Computed values

[hybrid DFT (HSE06)] hexagonal lanthanum sesquioxide, N substituting for O complexed with F substituting for O, charge -1, spin 1/2, on the O site with 6 La at a mean 2.73 Å and the O site with 4 La at a mean 2.39 Å, about Cs symmetry, nucleus: F with 6 La at 2.73 to 2.87 Å and 5 O at 3.02 to 3.10 Å, part of the defect, 5.04 Å from the atom with the most spin (remark: this charge is never the stable one; the defect's images may have set the spin's place): Voronoi atomic spin population ρ = 0.015 electrons
[PBEsol on HSE06 geometries] zinc-blende gallium monoarsenide (F-43m), Si substituting for As complexed with a Ga antisite on the As site, charge 0, spin 1/2, about C1 symmetry, nucleus: Ga with 3 As at 2.42 to 2.49 Å and 1 Ga at 2.50 Å, 2.5 Å from the atom with the most spin (remark: sensitive to the k-mesh): Voronoi atomic spin population ρ = 0.077 electrons
[hybrid DFT (HSE06)] m-zirconium(IV) oxide, O interstitial complexed with Nb substituting for Zr, charge -2, spin 1/2, about C1 symmetry, nucleus: Nb with 8 O at 2.04 to 2.39 Å, part of the defect and with the most spin: Voronoi atomic spin population ρ = 0.778 electrons, net s-electron spin within the atom's projector augmented-wave sphere = 0.006 electrons, site-projected net spin of p character (PAW sphere) = 0.006 electrons, atomic d spin population ρd (PAW sphere) = 0.757 electrons
[PBEsol on HSE06 geometries] hafnium zirconate (Pc), vacancy on the Zr sublattice complexed with W substituting for Hf, polar orthorhombic phase, Hf and Zr in alternate (001) planes, charge -3, spin 1/2, about C1 symmetry, nucleus: Zr with 7 O at 2.04 to 2.25 Å, 3.47 Å from the atom with the most spin: Voronoi atomic spin population ρ = 0.007 electrons
[PBEsol on HSE06 geometries] monoclinic HfO2 (P21/c), Lu on Hf's site next to Sn on Hf's site, charge 0, spin 1/2, about C1 symmetry, nucleus: Sn with 6 O at 2.00 to 2.13 Å, part of the defect, 2.68 Å from the atom with the most spin: Voronoi atomic spin population ρ = -0.004 electrons
[PBEsol on HSE06 geometries] diamond cubic Si (Fd-3m), Au on Si's site next to interstitial Cr, charge -1, spin 2, about Cs symmetry, nucleus: Au with 4 Si at 2.32 to 2.48 Å and 1 Cr at 2.59 Å, part of the defect, 2.59 Å from the atom with the most spin (remark: not a gapped ground state in this method; sensitive to the k-mesh): Voronoi atomic spin population ρ = -0.051 electrons
[hybrid DFT (HSE06)] zinc-blende InP (F-43m), C on P's site next to a vacancy of P, charge +1, spin 1/2, about Cs symmetry, nucleus: P with 4 In at 2.53 to 2.58 Å, 2.53 Å from the atom with the most spin (remark: this charge is never the stable one): Voronoi atomic spin population ρ = 0.041 electrons, net s-electron spin within the atom's projector augmented-wave sphere = 0.002 electrons, site-projected net spin of p character (PAW sphere) = 0.019 electrons, atomic d spin population ρd (PAW sphere) = 0.001 electrons
[DD-PBE0 on HSE06 geometries] MgO (Fm-3m), Co on Mg's site, charge +2, spin 1/2, about D3d symmetry, nucleus: Mg with 6 O at 2.07 to 2.13 Å, 2.99 Å from the atom with the most spin, mean of 12 alike: Voronoi atomic spin population ρ = 0.001 electrons